Formula	Space group	Method	Density of states within about 0.2 eV of the Fermi level [states/eV per atom]
In$_{3}$BN$_{2}$P$_{2}$	#156	DFT (PBEsol)	0.103